First-principles data

Formula  Symmetry  Theory  Mean high-frequency relative permittivity  Zero-frequency electronic refractive index (directional average)
WSr3O6  No. 12  r2SCAN  3.922  1.980